Simulation summary

monoclinic (P21/c) Hf0.5Zr0.5O2 with Mg on 6.25% of the cation sites and compensating vacancies on 3.12% of the O sites (clamped to the polar phase's (001) plane at 0% biaxial strain, in its own lowest orientation, one quasi-random Hf15Zr15Mg2O62 cell) was studied in HSE06 on r²SCAN+rVV10 geometries (remark: not checked against measurements), where its energy of the highest filled state with respect to the polar Pca2_1 film's, with the anions as the alignment reference equals -0.07 eV and its conduction band minimum relative to that of the polar Pca21 film (aligned at the anions) equals -0.19 eV.

Substitutional sodium on the zirconium site in HfZrO4 [#65] was studied in DFT (r2SCAN) (remark: this charge state isn't settled), where its minimum Na–O interatomic distance in charge state +1 equals 2.13 angstrom and its off-centre displacement of the Na atom at charge +1 equals 0.26 angstrom.

Substitutional aluminum on the hafnium site complexed with substitutional silicon on the hafnium site in baddeleyite-type HfO2 (charge 0, spin 1/2, about C1 symmetry, nucleus: O with 4 Hf at 2.14 to 2.32 Å, 2.49 Å from the atom with the most spin) was studied in r²SCAN on HSE06 geometries (remark: a lower, rearranged state exists; in a test radical the isotropic part was over 25% off the all-electron value), where its isotropic ¹⁷O hyperfine constant A_iso equals -16.6 MHz and its ¹⁷O anisotropic HFCC A_aniso (A∥ = A_iso + 2A_aniso) equals -8.26 MHz.

An O atom (bonded to 2 In and 2 Zn at 2.02 to 2.23 Å) in non-crystalline In–Ga–Zn oxide with [In]:[Ga]:[Zn] = 5:1:6 (defect-free, melt-quenched sample 5) was studied in HSE06 on r²SCAN geometries (remark: such values missed their lab check; a learned potential made the glass), where its NQCC C_Q for ¹⁷O equals 3.08 MHz.

Within hybrid DFT (HSE06), substitutional scandium on the lanthanum site in hexagonal La2O3 [#164] (spin state with total moment 1 μB for defect charge +1 and 0 μB for defect charge 0) is found to have a mass-weighted displacement ΔQ between charge states +1 and 0 of 3.44 amu^½ Å and a largest atom displacement on changing charge state, +1/0 of 0.16 angstrom.

An O atom (bonded to 4 Zn; 2.71 Å from the defect) at interstitial H (charge +1; as a hydroxyl; nearest metals Zn at 2.4 Å, Zn at 2.5 Å, Zn at 2.5 Å, In at 2.8 Å and Zn at 2.9 Å) in non-crystalline In-Zn oxide of metal composition In:Zn = 2:1 was studied in HSE06 on r²SCAN geometries (remark: such values missed their lab check; a learned potential made the glass), where its NQCC C_Q for ¹⁷O equals 1.76 MHz.

Within hybrid DFT (HSE06), tungsten at an interstitial site in zinc-blende SiGe (an ordered alloy, charge +1, spin 1/2, about C3v symmetry, nucleus: Si with 4 Ge at 2.40 to 2.51 Å and 1 W at 2.44 Å, 2.44 Å from the atom with the most spin, mean of 3 alike) (remark: sensitive to the k-mesh; the isotropic part lacks core polarization) is found to have a weakest principal silicon-29 hyperfine coupling of 5.93 MHz, an intermediate-magnitude principal value of the ²⁹Si hyperfine tensor of 9.01 MHz and a largest-magnitude principal component of A(²⁹Si) of 9.16 MHz.

Cl2/GaAs(110), clean surface (molecularly adsorbed at 0.74 per nm²) was studied in r²SCAN+rVV10 (remark: at best metastable, as a reacted form is lower in r2SCAN+rVV10), where its net Bader charge of the adsorbate equals -0.50 e and its E_vac(after adsorption) − E_vac(before adsorption) equals 0.50 eV.

Within hybrid DFT (HSE06), substitutional boron on the silicon site complexed with substitutional boron on the silicon site in beta-SiC (3C polytype, charge -1, spin 1/2, about Cs symmetry, nucleus: B with 3 C at 1.65 to 1.66 Å, part of the defect, 2.48 Å from the atom with the most spin) (remark: in a test radical the isotropic part was over 25% off the all-electron value) is found to have a ¹¹B isotropic HFCC of -3.53 MHz and a b(¹¹B) (A∥ = a + 2b) of 3.64 MHz.

Within hybrid DFT (HSE06), substitutional carbon on the nitrogen site complexed with substitutional gallium on the aluminum site in w-AlN (charge +1, spin 1, about C1 symmetry, nucleus: N with 4 Al at 1.85 to 1.93 Å, 3.14 Å from the atom with the most spin) is found to have a ¹⁴N isotropic hyperfine coupling constant of 1.99 MHz, a ¹⁴N anisotropic hyperfine constant b (A∥ = a + 2b) of 1.67 MHz, a C_Q(¹⁴N) of 0.44 MHz, a η_EFG of 0.41, an integrated spin magnetization in the atom's Voronoi volume of 0.057 electrons and a s contribution to the site's PAW-sphere spin magnetisation of 0.002 electrons.

Within rev-vdW-DF2, HCOO adsorbed on Rh(111) precovered with 9.9 F per nm² (1.01 nm² cell) (remark: this method missed its lab check on clean surfaces) is found to have a ΔE_f (vs. H2O(g), CH4(g), H2(g)) of 1.34 eV and a shift in adsorption energy vs. the clean surface (positive if weaker) of 0.21 eV.

Within harmonic transition-state theory on optB88-vdW//rev-vdW-DF2, the elementary step cyclo[C(CH2CH2)CHCHCHCH]* + O* -> cyclo[C(CH2CH)CHCHCHCH]* + OH* on the Ir(100) surface (remark: the same calculation in rev-vdW-DF2 missed its lab check on barriers) is found to have a log10(k_rev/s⁻¹) at 300 °C, per site at unit coverages of 3.2.

A Zr atom (bonded to 5 O at 1.92 to 2.28 Å; 1.8 Å from the defect's centre; 4.5 Å into the amorphous ZrO2 from the interface) at an O vacancy (charge 0; 5.7 Å into the amorphous ZrO2 from the interface) in a stack of a-ZrO2-coated a-Al2O3 was studied in r²SCAN ΔSCF on HSE06 geometries (remark: atoms' shifts narrowly missed their lab check; one small model of the interface; includes a wider rearrangement of the stack), where its Zr 3d core-level shift (CLS) referenced to the same atom in the defect-free cell equals -1.00 eV.

Substitutional hafnium on the silicon site complexed with the nitrogen vacancy in β-Si3N4 (most stable configuration of each charge state) was studied in hybrid DFT (HSE06) (remark: the supercell may bias an open shell's anisotropy; not checked against measurements), where its ΔE_f (q = 0) at a hydrostatic volume change ΔV/V_0 = -1.5% equals 151 meV, its ΔE_f (q = 0) at a hydrostatic volume change ΔV/V_0 = +1.5% equals -161 meV, its ΔE_form (-2% biaxial strain, (001) plane, q = 0) equals 253 meV, its ΔE_form (+2% biaxial strain, (001) plane, q = 0) equals -404 meV, its ΔE_form (-1% strain, uniaxial stress ∥ [100], q = 0, most stable orientation) equals 25 meV and its ΔE_form (+1% strain, uniaxial stress ∥ [100], q = 0, most stable orientation) equals -66 meV.

Within DFT (PBEsol), the band of the symmetric stretch of H bonded to Ru and Si (mixed with the antisymmetric stretch of H bonded to Ru and Si; 2 modes per cell) at the reacting site after the step SiH3(NiPr2) → SiH3* + NiPr2* on bare ruthenium (0001) substrate (computational cell 1.0 nm² in area) (remark: such values missed their lab check in r2SCAN+rVV10; the product may have lower forms) is found to have an intensity-weighted harmonic frequency ΣI_iω_i/ΣI_i of 1728 1/cm.

An H atom (neighbours Ga at 1.71 Å (which has 5 O), Ga at 1.82 Å (4 O); nearest O at 2.40 and 2.58 Å) at an O vacancy holding two H (charge 0; as two H on metals; the missing O was bonded to 3 Ga; nearest metals Ga at 1.7 Å, Ga at 1.9 Å, Ga at 2.1 Å, Zn at 2.9 Å and Ga at 3.0 Å) in non-crystalline Ga-Zn oxide of metal composition Ga:Zn = 5:1 was studied in LAK on r²SCAN geometries (remark: such values missed their lab check, which had only other elements; a learned potential made the glass; the sign means little, as η is near 1), where its ²H quadrupole coupling constant C_Q equals -0.038 MHz and its quadrupolar asymmetry equals 0.98.

Within DD-PBE0 + transition-state theory with r²SCAN prefactors, V_O in amorphous In-Ga-Zn-O (In:Ga:Zn = 1:2:1 at. ratio) (average over sites) (remark: a learned potential made the glass; not checked against measurements; leaves out hops that are too fast for the theory, which lowers the mean) is found to have a log10 vacancy hopping rate [s⁻¹], lowest-E_a jump, charge +2, 250 °C of 6.8.

Substitutional boron on the silicon site complexed with copper at an interstitial site in α-quartz SiO2 [#154] (spin state with total moment 0 μB for defect charge 0 and 1 μB for defect charge -1) was studied in HSE06 + one-dimensional multiphonon theory (remark: one charge is never the lowest (negative U); from an extrapolated curve; such values missed their lab check badly, and real capture can be far faster), where its electron capture cross-section σ_n at 300 K via direct multiphonon emission, defect charge q = 0 before capture equals 1.5e-18 cm², its electron capture cross-section σ_n at 150 K via direct multiphonon emission, defect charge q = 0 before capture equals 4.3e-22 cm², its electron capture cross-section σ_n at 450 K via direct multiphonon emission, defect charge q = 0 before capture equals 4.2e-17 cm², its C_n (300 K, direct multiphonon capture, defect charge q = 0 before capture) equals 2.5e-11 cm³/s and its thermal activation energy of σ_n near 300 K, electron capture at q = 0 equals 0.25 eV.

Within RPBE//rev-vdW-DF2, Ni(CH2CHCH2)2* → Ni(CH2CHCH2)(CH2CHCH)* + H* on the Al-terminated NiAl(100) surface is found to have a reaction barrier measured from the adsorbed reactant of 0.81 eV and an apparent activation energy relative to the gas-phase reactant of -1.31 eV.

Within r²SCAN+rVV10, atomic N adsorbed on GaN(0001), with three Cl for every four top Ga atoms (coverage 0.95 per nm², reacted: NCl (with Cl from the surface, on Ga)) (remark: not checked against measurements; the slab has an unscreened polarization field; other products may be lower) is found to have a reactive chemisorption energy, gas-phase reference (negative = exothermic) of -1.76 eV.

Within r²SCAN+rVV10 on r²SCAN geometries, Rh_i in amorphous TeO2 (-1 charge state, Fermi level at the middle of the gap, averaged over supercells using the most stable site in each) (remark: not checked against measurements; a learned potential made the glass) is found to have an insertion energy relative to bulk Rh of 0.91 eV and an E_sol (ref. free Rh atom) of -4.87 eV.

initially clean Si(111)-(2×2) adatom–rest-atom surface after adsorption of 15.6 F atoms per nm² (periodic surface cell, 1.53 nm² in area) was studied in r²SCAN+rVV10 (remark: a rebuilt layer, which a real surface needn't reach), where its average Bader charge before modification on lifted surface Si bonded to 3 added F equals 0.28 e, its mean Si–Si back-bond length before modification (intact bonds, lifted surface Si bonded to 3 added F) equals 2.403 angstrom and its average length of the intact Si–Si back bonds after surface modification, for a lifted surface Si bonded to 3 added F equals 2.309 angstrom.

An O atom (bonded to 3 Ga; 2.90 Å from the defect) at an O vacancy with one H 2.2 Å away (charge -1; as H on metal; the missing O was bonded to 3 Ga; the metals nearest to the vacant site are Ga at 1.5 Å, Ga at 1.6 Å, Ga at 2.2 Å, In at 3.2 Å and Ga at 3.4 Å) in amorphous In-Ga oxide (In:Ga = 1:5) was studied in DFT (r2SCAN) (remark: not checked against measurements; a learned potential made the glass; metals trap two of the electrons, and in HSE06 such forms are almost never as stable as charge +1; without the cell's charged background, about 0.2 eV higher per unit of positive charge; with the core hole its sign may differ), where its ΔE_B(O 1s, initial state) with respect to the pristine-film O average equals 0.75 eV and its initial-state chemical shift of the O 1s XPS binding energy from the same atom's defect-free value equals 0.00 eV.

the gas-phase ligand exchange Cu(hfac)(cod) + BH3 → CuH(cod) + BH2OC(CF3)(CHC(CF3)(O)) (cod: 1,5-cyclooctadiene, hfac: hexafluoroacetylacetonate) was studied in ωB97M-V//ωB97X-D3(BJ) (remark: not checked against measurements), where its enthalpy of the singlet transition state for step 2 of 2 relative to the separated reactants at 298 K equals 71.5 kJ/mol.

Within r²SCAN molecular dynamics, the recoil ejection of O from the surface of fluorinated bixbyite In2O3(111), with 3.4 bridging F per nm² (kick 50° from the outward normal at a random open azimuth to the O atom, which has 3 O-In bonds to the surface and lies 0.63 Å below the highest atom, 1.78 nm² cell at 0 K, one trajectory after a recoil of 7.463 eV) is found to have a mag. moment on the O (atomic spheres, 9.05 fs) of 0.00 μB, a mag. moment on the O (atomic spheres, 17.58 fs) of 0.00 μB, a mag. moment on the O (atomic spheres, 26.25 fs) of 0.97 μB, a mag. moment on the O (atomic spheres, 38.73 fs) of 1.17 μB, a mag. moment on the O (atomic spheres, 54.97 fs) of 1.32 μB and a mag. moment on the O (atomic spheres, 84.12 fs) of 1.46 μB.

a vacuum-separated HfO2 (-111) slab containing 6 cation layers and constructed from the monoclinic structure (space group P21/c) (2 H2O per face per 44 Å² cell, with 2 Al substituting Hf and 1 O vacancy in the same cell, dopants in the first cation layer) was studied in r²SCAN on r²SCAN+rVV10 geometries (remark: not checked against measurements; includes a lasting rearrangement of the host), where its dopant solution energy with corundum Al2O3 and monoclinic HfO2 as reservoirs equals 0.381 eV per Al.

An In atom (bonded to 4 O and 1 H; to 5 O without the defect; 1.90 Å from the defect) at an O vacancy with one H 2.3 Å away (charge +1; as H on metal; the missing O was bonded to 1 In, 1 Ga and 1 Zn; the metals nearest to the vacant site are In at 2.1 Å, Zn at 2.4 Å, Ga at 3.3 Å, In at 3.5 Å and Zn at 3.7 Å) in amorphous InGaZnO4 with a low mass density of 5.24 g cm⁻³ was studied in LAK on r²SCAN geometries (remark: such values missed their lab check, which had only other elements; a learned potential made the glass; includes a lasting rearrangement of the glass; the sign means little, as η is near 1), where its ¹¹⁵In quadrupolar coupling constant C_Q equals -200 MHz.

Ni_i in amorphous AlN (E_F = (E_VBM + E_CBM)/2) was studied in DD-PBE0 on r²SCAN geometries (remark: not checked against measurements; a learned potential made the glass), where its q of the most stable charge state equals 1 e.

Within r²SCAN on PBEsol geometries, Ag-site Pd impurity at the edge dislocation (b = 1/2⟨110⟩) in Ag [#225] (1/2⟨110⟩(111) slip system, dislocation line along ⟨112⟩, one defect every 9.9 Å along the dislocation) (remark: this method missed its lab check) is found to have a segregation energy to the dislocation, sign chosen so that positive means attraction of 0.03 eV.

Within LAK ΔSCF on r²SCAN geometries, a Ga atom (with a share of the trapped electrons; neighbours O at 1.92, 1.94, 2.04 and 2.21 Å; nearest metal Ga at 2.64 Å; 1.66 Å from the defect) at an O vacancy (charge 0; the missing O was bonded to 1 In and 3 Ga; nearest metals Ga at 1.6 Å, Ga at 1.7 Å, Ga at 2.3 Å, In at 2.7 Å and Ga at 3.2 Å) in non-crystalline In-Ga oxide of metal composition In:Ga = 1:2 (remark: not checked against measurements; a learned potential made the glass) is found to have a Ga 2p core-level shift (CLS) from the mean Ga binding energy in the pristine film of -0.34 eV.

Within DFT (PBEsol), the type-B ledge (close-packed, with a triangular microfacet as its riser) on the (111)-oriented surface of Pt [#225] (unreconstructed monolayer-high step modeled by a (553) vicinal slab with 10.4 Å terraces, at the Pt site having 7 neighbors within a radius of 3.32 Å) is found to have an atomic shift from the bulk-truncated position perpendicular to the vicinal plane (positive toward the vacuum) of -0.18 angstrom, a mean bond strain with respect to the bulk crystal of -2.4 % and a centre of the occupied d band (ε_d − E_F) of -2.64 eV.

interstitial Nb inside the layer in free-standing monolayer 2H-WS2 was studied in hybrid DFT (HSE06) (remark: the same atoms are lower as another defect; such values missed their lab check), where its E(0/+) - E_VBM equals 0.40 eV, its E_CBM - E(0/+) equals 1.96 eV, its ε(+1/0) − E_vac equals -5.71 eV, its E(−/0) - E_VBM equals 1.39 eV, its E_CBM - E(−/0) equals 0.97 eV and its ε(0/-1) − E_vac equals -4.73 eV.